r²SCAN on HSE06 geometries predicts that a H–H defect pair (H_i–H_i) in monoclinic hafnium oxide (charge -1, spin 1/2, about Ci symmetry, nucleus: Hf with 7 O at 2.04 to 2.25 Å, 4.39 Å from the atom with the most spin, mean of 2 alike) (remark: hardly checked against measurements for such a metal; this charge is never the stable one; the orbital term is left out, and may be large; the isotropic part lacks core polarization) has an isotropic ¹⁷⁷Hf hyperfine coupling a of 16.6 MHz and an axial ¹⁷⁷Hf hyperfine coupling b (A∥ = a + 2b) of 0.38 MHz.